- the gas-phase dissociation Ga(NHMe)3 → Ga(NHMe)2 + NHMe: CCSD(T)//ωB97X-D3(BJ) (remark: not checked against measurements) energy required to break the bond at T = 0 K 3.59 eV